First-principles data

Formula & Case & Theory & Remark & Quadrupole coupling C_Q of ¹⁷O [MHz] \\
\hline
amorphous indium gallium zinc oxide with an atomic ratio of In:Ga:Zn = 1:4:1 & O atom (bonded to 2 In and 2 Ga; 3.10 Å from the defect) at an O vacancy (charge 0; the missing O was bonded to 1 In, 2 Ga and 1 Zn; nearest metals Ga at 1.5 Å, Zn at 1.8 Å, In at 2.3 Å, Ga at 2.8 Å and Zn at 3.1 Å) & LAK on r2SCAN geometries & such values missed their lab check; a learned potential made the glass & -1.22 \\